Calculated properties

According to HSE06 hybrid DFT, B_C (site 5 of 6) in Ta2TiSi3C6 in P3m1, No. 156 (1 in 18) (remark: doubtful: the cell isn't fully relaxed) has a near-Fermi-level density of states (DOS, window half-width ≈ 0.4 eV) of 0.217 states/eV per atom.
According to DFT (PBEsol), C_N (site 4 of 4) in Zr3Ti4N7 in R-3m, No. 166 (14.3% C) has a near-Fermi-level density of states (DOS, window half-width ≈ 0.4 eV) of 0.357 states/eV per atom.
At the HSE06 hybrid DFT level, Fe_Ru (site 2 of 2) in Mg3RuO6 in R-3, No. 148 (1 in 4) (remark: doubtful: the average over energy may be far from the value at the Fermi level itself, and can even change the other way) shows a near-Fermi-level density of states (DOS, window half-width ≈ 0.4 eV) of 0.051 states/eV per atom.
At the r2SCAN meta-GGA level, Mg3Zn5S3O2SeTe2 in Pmm2, No. 25 shows a near-Fermi-level density of states (DOS, window half-width ≈ 0.4 eV) of 0.058 states/eV per atom.
At the r2SCAN+rVV10+SOC level, V_Zr[0] in HfZrTa2Ge2 in I4mm, No. 107 (30-atom cell) shows a near-Fermi-level density of states (DOS, window half-width ≈ 0.4 eV) of 0.550 states/eV per atom.
At the rev-vdW-DF2 level, Cu3AlGa2Te6 in P31m shows a near-Fermi-level density of states (DOS, window half-width ≈ 0.4 eV) of 0.299 states/eV per atom and a mixing energy relative to CuGaTe2 and CuAlTe2 in the P3m1 structure of -1.908 meV/atom.
According to DFT (PBEsol), PbSi7C2 in Cm, No. 8 (remark: doubtful: it relaxed to a cell whose proportions differ from the given one's by over 8%) has a near-Fermi-level density of states (DOS, window half-width ≈ 0.4 eV) of 0.103 states/eV per atom.
According to vdW-DF-cx, Ca2NiSn2 in C2/m, No. 12 has a near-Fermi-level density of states (DOS, window half-width ≈ 0.4 eV) of 0.545 states/eV per atom.
At the DFT (PBEsol) level, a neutral In vacancy (site 1 of 3) in Y2AuIn8 in P4/mmm (33-atom cell) shows a near-Fermi-level density of states (DOS, window half-width ≈ 0.4 eV) of 0.403 states/eV per atom.
At the optPBE-vdW level, Pt4Cu3Al in C2/m, No. 12 shows a near-Fermi-level density of states (DOS, window half-width ≈ 0.4 eV) of 0.433 states/eV per atom.
At the DFT-LDA level, YAuBi2 in C2/m, No. 12 shows a near-Fermi-level density of states (DOS, window half-width ≈ 0.4 eV) of 0.431 states/eV per atom.
At the DFT-LDA level, Te_Se (next to 1 In and 3 Sn) in In3Sn3Se8 in R-3m, No. 166 (1 in 16) shows a near-Fermi-level density of states (DOS, window half-width ≈ 0.4 eV) of 0.408 states/eV per atom.